ZnIn₂Te₄(100) contacted by IrO₂(110)
functional: r2SCAN+rVV10 with HSE06 band edges
remark: this method failed a lab check: a barrier's change between two metals on one substrate
electron barrier: 0.86 eV
hole barrier: 0.59 eV

Hf₂Au/O-terminated diamond(111) metal-semiconductor junction
functional: r2SCAN with HSE06 band edges
remark: this method failed its lab check
electron barrier: 3.20 eV
hole barrier: 2.10 eV

CaSi/Si(110) metal-semiconductor junction, with interfacial B
functional: r2SCAN with HSE06 band edges
remark: this method failed its lab check
electron barrier: 0.58 eV
hole barrier: 0.54 eV

a-Y₀.₆Zr₀.₄O₁.₇ on GaN
functional: r2SCAN with hybrid band edges
remark: a learned potential made the glass; this method failed a lab check: barrier for electrons
electron barrier: 1.606 eV

Au(001)/InP(001) interface with Te on the P site, 1.43×10¹⁴ per cm²
functional: HSE06
remark: a lone dopant may differ; an idealized interface; the same calculation in r2SCAN failed its lab check on Si and Ge
electron barrier: 0.11 eV
hole barrier: 1.24 eV

Zr₃Au/Cd₂SeTe(110) metal-semiconductor junction
functional: r2SCAN with HSE06 band edges
remark: this method failed its lab check
electron barrier: -0.37 eV
hole barrier: 1.47 eV

W(110)/BaWO₄(001) interface
functional: r2SCAN+rVV10 with HSE06 band edges
electron barrier: 1.66 eV

PtTe/1L HfS₂ junction
functional: r2SCAN+rVV10 with HSE06 band edges
remark: this method failed a lab check: a barrier's change between two contacts, against spectra
electron barrier: 0.289 eV
hole barrier: 1.764 eV

RbTmO₂(0001) contacted by TiAl(110)
functional: r2SCAN+rVV10 with HSE06 band edges
remark: this method failed a lab check: a barrier's change between two metals on one substrate; 4f levels left out
electron barrier: 4.37 eV
hole barrier: 0.74 eV

MgF₂(100) contacted by CoSi(100)
functional: r2SCAN+rVV10 with HSE06 band edges
remark: this method failed a lab check: a barrier's change between two metals on one substrate
electron barrier: 2.61 eV
hole barrier: 7.02 eV

Ni(111)/SrMoO₄(001) interface
functional: r2SCAN+rVV10 with HSE06 band edges
electron barrier: 1.04 eV

monolayer MoSi2N4 on ZrSiS
functional: r2SCAN+rVV10 with HSE06 band edges
remark: this method failed a lab check: a barrier's change between two contacts, against spectra
electron barrier: 1.266 eV
hole barrier: 1.111 eV